{"compound": "Ga3AlN4", "space_group": "Pm", "method": "HSE06 with spin-orbit coupling where it matters, averaged at 300 K, over all directions", "average hole effective mass (HSE06) [m₀]": 1.40}
{"compound": "GeP2Se6", "space_group": "R3", "method": "HSE06 with spin-orbit coupling where it matters, averaged at 300 K, over all directions", "average hole effective mass (HSE06) [m₀]": 1.37}
{"compound": "AcGaO3", "space_group": "Pm-3m", "system": "carriers: holes", "method": "HSE06 with spin-orbit coupling where it matters, averaged at 300 K, over all directions", "average hole effective mass (HSE06) [m₀]": 1.63}
{"compound": "Ga2SiS", "space_group": "I-42d", "method": "HSE06 with spin-orbit coupling where it matters, averaged at 300 K, over all directions", "average hole effective mass (HSE06) [m₀]": 0.77}
{"compound": "AgMgInS3", "space_group": "Cm", "method": "HSE06 with spin-orbit coupling where it matters, averaged at 300 K, over all directions", "average hole effective mass (HSE06) [m₀]": 0.99}
{"compound": "Ga3PSe3", "space_group": "R3m", "method": "HSE06 with spin-orbit coupling where it matters, averaged at 300 K", "average hole effective mass (HSE06) [m₀]": 0.43}
{"compound": "chalcopyrite ZnSnP2", "space_group": "I-42d", "method": "HSE06 with spin-orbit coupling where it matters, averaged at 300 K, over all directions", "average hole effective mass (HSE06) [m₀]": 0.47}
{"compound": "KPd2O3", "space_group": "R-3m", "method": "HSE06 with spin-orbit coupling where it matters, averaged at 300 K, over all directions", "average hole effective mass (HSE06) [m₀]": 1.46}
{"compound": "silver(III) oxide", "space_group": "Fdd2", "method": "HSE06 with spin-orbit coupling where it matters, averaged at 300 K, over all directions", "average hole effective mass (HSE06) [m₀]": 2.04}
{"compound": "ScInTe3", "space_group": "R3m", "method": "HSE06 with spin-orbit coupling where it matters, averaged at 300 K", "average hole effective mass (HSE06) [m₀]": 0.36}
{"compound": "Ga2SbS4", "space_group": "P4/nnc", "method": "HSE06 with spin-orbit coupling where it matters, averaged at 300 K, over all directions", "average hole effective mass (HSE06) [m₀]": 2.46}
{"compound": "ZnWO4", "space_group": "P2/c", "method": "HSE06 with spin-orbit coupling where it matters, averaged at 300 K, over all directions", "average hole effective mass (HSE06) [m₀]": 2.31}
{"compound": "AgCd2InS4", "space_group": "Pmn2_1", "system": "carriers: holes", "method": "HSE06 with spin-orbit coupling where it matters, averaged at 300 K, over all directions", "average hole effective mass (HSE06) [m₀]": 1.19}
{"compound": "CaMg2N2", "space_group": "P-3m1", "method": "HSE06 with spin-orbit coupling where it matters, averaged at 300 K, over all directions", "average hole effective mass (HSE06) [m₀]": 1.00}
{"compound": "Sr2Zn2As3", "space_group": "C2/m", "method": "HSE06 with spin-orbit coupling where it matters, averaged at 300 K, over all directions", "average hole effective mass (HSE06) [m₀]": 0.42}
{"compound": "LiAgO", "space_group": "I4/mmm", "method": "HSE06 with spin-orbit coupling where it matters, averaged at 300 K, over all directions", "average hole effective mass (HSE06) [m₀]": 1.98}
{"compound": "Sr2Zn3As2O2", "space_group": "I4/mmm", "method": "HSE06 with spin-orbit coupling where it matters, averaged at 300 K, over all directions", "average hole effective mass (HSE06) [m₀]": 0.51}